Task: estimate the r²SCAN result for the (100) face of FeNiB2 (space group Pmn21) (d_slab = 9.2 Å) (remark: doubtful).
Answer: WF 5.13 eV